Simulation summary

| crystal | space group | method | remark | mean spin polarisation of the phonon-limited current [%] | maximum spin polarization of the phonon-limited current over all directions [%] | unsigned mean current spin polarisation with phonon scattering alone [%] | smallest principal value of the phonon-limited resistivity tensor at 300 K [micro-ohm cm] |
|---|---|---|---|---|---|---|---|
| Fe5B6 | Cmmm, orthorhombic | DFT (PBEsol) | - | 38 | 53 | 38 | 34.21 |
| bct triiron boride | - | DFT (PBEsol) | relaxed again into space group I-42m | 27 | 40 | 27 | 57.93 |
| NiCo3 | P6_3/mmc, hexagonal | DFT (PBEsol) | - | 90 | 91 | 90 | 2.03 |
| PdFe3 | Fm-3m, cubic | DFT (PBEsol) | - | 95 | 95 | 95 | 4.18 |